Computed values

3C-silicon carbide, F in an interstitial position, charge -1 by PBEsol (partly with r2SCAN force constants) + T-matrix (remark: not checked against measurements; the defect's scattering is probably a little low; a charged defect's resonance can depend on the cell's size) => lowest resonant phonon-scattering frequency, sharp or broad, from the scattering phase shifts 12 THz
periclase (magnesium oxide), substitutional La on the Mg site, charge +1 by HSE06 (partly with r2SCAN force constants) + T-matrix (remark: not checked against measurements; the defect's scattering is probably a little low; a charged defect's resonance can depend on the cell's size) => lowest resonant phonon-scattering frequency, sharp or broad, from the scattering phase shifts 3.8 THz
α-Al2O3 in R-3c, Zr on Al's site, charge +1 by HSE06 (partly with r2SCAN force constants) + T-matrix (remark: not checked against measurements; the defect's scattering is probably a little low; a charged defect's resonance can depend on the cell's size) => lowest resonant phonon-scattering frequency, sharp or broad, from the scattering phase shifts 4.3 THz
beta-silicon nitride in P63/m, substitutional Fe on the Si site, charge -1, 5 unpaired electrons by PBEsol (partly with r2SCAN force constants) + T-matrix (remark: not checked against measurements; the defect's scattering is probably a little low; a charged defect's resonance can depend on the cell's size; leaves out scattering by the defect's spin or reorientation; this method makes the pure crystal's conductivity far too high) => lowest resonant phonon-scattering frequency, sharp or broad, from the scattering phase shifts 5.0 THz
zinc-blende Ge0.5Si0.5, substitutional Sb on the Si site, ordered model, charge +1 by PBEsol (partly with r2SCAN force constants) + T-matrix (remark: not checked against measurements; the real, disordered material conducts heat much less well) => lowest resonant phonon-scattering frequency, sharp or broad, from the scattering phase shifts 2.1 THz
m-hafnia, substitutional Mg on the Hf site, charge +1, 1 unpaired electron by PBEsol (partly with r2SCAN force constants) + T-matrix (remark: not checked against measurements; the defect's scattering is probably a little low; a charged defect's resonance can depend on the cell's size; leaves out scattering by the defect's spin or reorientation; the host's anharmonic force constants fit less well than usual; rough, as a distortion around the defect is nearly unstable) => lowest resonant phonon-scattering frequency, sharp or broad, from the scattering phase shifts 1.7 THz
beta-gallium(III) oxide in C2/m, substitutional Nb on the Ga site, octahedral Ga site, charge +1, 1 unpaired electron by PBEsol (partly with r2SCAN force constants) + T-matrix (remark: not checked against measurements; the defect's scattering is probably a little low; a charged defect's resonance can depend on the cell's size; leaves out scattering by the defect's spin or reorientation) => lowest resonant phonon-scattering frequency, sharp or broad, from the scattering phase shifts 3.0 THz